Calculated properties

[GLLB-SC] B₅N₄Sb (space group I4̄): CBM effective mass = 0.36 m₀
[r2SCAN] Cd₂HgSeTe₂ (space group P3m1) (remark: doubtful: the gap is so narrow that the bands may be inverted): CBM effective mass = 0.04 m₀
[r2SCAN] SrTiF₆ (space group Fm3̄m) (remark: doubtful): CBM effective mass = 5.63 m₀
[r2SCAN] half-Heusler HfPtGe (space group F-43m): CBM effective mass = 1.01 m₀
[HSE06] Be₂Mg₂SeTe₃ (space group P4̄m2): CBM effective mass = 0.32 m₀
[PBEsol] CaTlAlS4 (space group Cmcm): CBM effective mass = 0.24 m₀
[HSE12s] Mg₂HgSeTe₂ (space group Cm): CBM effective mass = 0.16 m₀
[PBEsol] CsMg₄As₃ (space group P4/mmm): CBM effective mass = 0.34 m₀
[r²SCAN+SOC] RbKPtF₆ (space group P312) (remark: doubtful): CBM effective mass = 7.66 m₀
[r2SCAN] MgZnGe₂As₄ (space group I4̄): CBM effective mass = 0.07 m₀
[r2SCAN] Li3Hg2In3Te8 (space group P-4): CBM effective mass = 0.15 m₀
[HISS] CuAgIn₂Se₂Te₂ (space group P1): CBM effective mass = 0.11 m₀
[r2SCAN] KLi₂SbSe₃S (space group Cm): CBM effective mass = 0.60 m₀
[PBEsol] BeZnSn₂As₄ (space group I4̄): CBM effective mass = 0.04 m₀
[M11-L] SiGeS₄ (space group I4₁/a): CBM effective mass = 0.35 m₀
[LDA] Cs₃Rb₃ZnHg₂Te₃ (space group Imm2) (remark: doubtful): CBM effective mass = 0.33 m₀